According to r²SCAN, Ga2Al2Sn [P4/mbm] has a unscreened plasma energy of free electrons of 8.67 eV, a least unscreened plasma energy over polarisations of 7.89 eV, a lowest plasmon of 14.20 eV, a plasmonic quality −ε1/ε2 at 633 nm of 3.2, a sunlight absorbed by an opaque piece of 8 % and a daylight through a 10 nm film of 9 %.

At the r²SCAN level, LiPtCd2 [Fm-3m] shows a unscreened plasma energy of free electrons of 7.73 eV, a lowest plasmon of 11.48 eV, a plasmonic quality −ε1/ε2 at 633 nm of 2.6, a sunlight absorbed by an opaque piece of 22 %, a daylight through a 10 nm film of 50 % and a mean interband ε2 from 800 to 2500 nm of 24.

According to r²SCAN, Zr2ZnIn [P4/mmm] has a unscreened plasma energy of free electrons of 3.67 eV, a least unscreened plasma energy over polarisations of 2.63 eV, a lowest plasmon of 14.49 eV, a sunlight absorbed by an opaque piece of 45 %, a daylight through a 10 nm film of 28 % and a width of hyperbolic range of 0.00 eV.

At the r²SCAN level, SrCu4Zn9 [I4/mcm] shows a unscreened plasma energy of free electrons of 4.56 eV, a least unscreened plasma energy over polarisations of 4.50 eV, a lowest plasmon of 11.73 eV, a plasmonic quality −ε1/ε2 at 633 nm of 0.63, a sunlight absorbed by an opaque piece of 28 % and a daylight through a 10 nm film of 24 %.

At the r²SCAN level, Ta5Nb [Cmmm] shows a unscreened plasma energy of free electrons of 7.80 eV, a least unscreened plasma energy over polarisations of 7.45 eV, a lowest plasmon of 21.68 eV, a plasmonic quality −ε1/ε2 at 633 nm of 0.56, a sunlight absorbed by an opaque piece of 32 % and a daylight through a 10 nm film of 42 %.

At the r²SCAN level, ScIrCuSi2 [I-4m2] shows a unscreened plasma energy of free electrons of 4.50 eV, a least unscreened plasma energy over polarisations of 3.99 eV, a lowest plasmon of 18.27 eV, a plasmonic quality −ε1/ε2 at 633 nm of 0.06, a sunlight absorbed by an opaque piece of 41 % and a daylight through a 10 nm film of 30 %.

At the r²SCAN level, Ca3Ag4 [R-3] shows a unscreened plasma energy of free electrons of 3.74 eV, a lowest plasmon of 4.21 eV, a width of clear window above plasmon of 0.00 eV, a plasmonic quality −ε1/ε2 at 633 nm of 1.4, a sunlight absorbed by an opaque piece of 25 % and a daylight through a 10 nm film of 44 %.

At the r²SCAN level, V4MoFe3 [Pmmm] shows a unscreened plasma energy of free electrons of 4.90 eV, a least unscreened plasma energy over polarisations of 4.63 eV, a lowest plasmon of 15.82 eV, a sunlight absorbed by an opaque piece of 40 %, a daylight through a 10 nm film of 17 % and a width of hyperbolic range of 0.00 eV.

At the r²SCAN level, Mg3Pd2Ga [Fd-3m] shows a unscreened plasma energy of free electrons of 4.80 eV, a lowest plasmon of 11.53 eV, a plasmonic quality −ε1/ε2 at 633 nm of 0.46, a sunlight absorbed by an opaque piece of 31 %, a daylight through a 10 nm film of 23 % and a mean interband ε2 from 800 to 2500 nm of 35.

According to r²SCAN, BaAu4Ga4 [P42/nmc] has a unscreened plasma energy of free electrons of 4.82 eV, a least unscreened plasma energy over polarisations of 4.11 eV, a lowest plasmon of 11.37 eV, a plasmonic quality −ε1/ε2 at 633 nm of 0.50, a sunlight absorbed by an opaque piece of 29 % and a daylight through a 10 nm film of 22 %.

At the r²SCAN level, La2YbH8 [Immm] shows a unscreened plasma energy of free electrons of 1.08 eV, a least unscreened plasma energy over polarisations of 0.96 eV, a lowest plasmon of 14.49 eV, a sunlight absorbed by an opaque piece of 78 %, a daylight through a 10 nm film of 79 % and a width of hyperbolic range of 0.00 eV.

At the r²SCAN level, YHfPt [P4/nmm] shows a unscreened plasma energy of free electrons of 3.34 eV, a least unscreened plasma energy over polarisations of 2.99 eV, a lowest plasmon of 12.65 eV, a plasmonic quality −ε1/ε2 at 633 nm of 0.05, a sunlight absorbed by an opaque piece of 52 % and a daylight through a 10 nm film of 32 %.